slab model of the orthorhombic Pca21 Hf<sub>0.5</sub>Zr<sub>0.5</sub>O<sub>2</sub> (001) surface (free-standing, 6 cation layers), polar axis c, Hf and Zr in alternate planes, 1×2 cell, with 1 × (F⁻ added on the positive face and O replaced by F on the negative face) per 53 Å² cell by PBEsol on r²SCAN+rVV10 geometries (remark: not checked against measurements) -> vacuum level step across the film (positive-polarization side minus negative-polarization side) 0.36 eV
polar o-HfO<sub>2</sub> (101) (bulk Pmn2_1, free-standing slab, 6 cation layers), indexed on a 3.4 × 5.1 × 3.8 Å cell, with 2 H2O taken up on each face per 26 Å² cell, faces named by its polarization as cut by LDA on r²SCAN+rVV10 geometries (remark: not checked against measurements; the film left that phase as it relaxed, and what it became depends on the search; sensitive to the arrangement of H) -> vacuum level step across the film (positive-polarization side minus negative-polarization side) 0.09 eV